First-principles data

With r2SCAN on r2SCAN+rVV10 geometries, we obtain for a C atom (in a molecule with no bond to the surface; bonded to 3 H and S) of intact adsorbed MeSO3H on α-cristobalite SiO2(101) with 4.9 single silanols per nm² (coverage 0.61 per nm²) a ground-state Bader charge of C of -0.21 e, a Bader atomic charge q(C) in the core-hole final state, hole charge counted of -1.20 e and a Bader electrons gained by the adsorbate upon core-hole creation (overestimates the charge transfer) of 0.06.
Calculations on a free-standing (111) film of 2 cation layers cut from monoclinic (P21/c) ZrO2 (with 4 H2O taken up on each face per 49 Å² cell) with r2SCAN+rVV10 (remark: not checked against measurements) yield a mean interplanar spacing of cation planes 1 and 2 over both film surfaces, indexed from each surface inwards of 2.851 Å.
Calculations on the etch step (*Si)2(*SiCl)SiCl + Cl2(g) → (*Si)(*SiCl)SiCl2 + *SiCl (Cl2 breaking the Si-Si back bond) on Si(100)(2×1)-Cl, one Cl atop each dimer atom (1.18 nm² surface cell) with r2SCAN+rVV10 (remark: not checked against measurements) yield an initial-state adsorption energy E_ads (negative values indicate binding) of -0.15 eV and an energy change from the separated reactants to the product of -1.58 eV.
With r²SCAN, we obtain for the Bᵢ defect in baddeleyite-type HfO₂ (charge +3, C1 symmetry, local vibrational mode: the 2nd highest of 3) (remark: its lab check passed, but had no case like this; the structure may be metastable in r2SCAN) a harmonic wavenumber of 998 1/cm and a harmonic vibrational frequency with the defect's ¹¹B replaced by ¹⁰B of 1037 1/cm.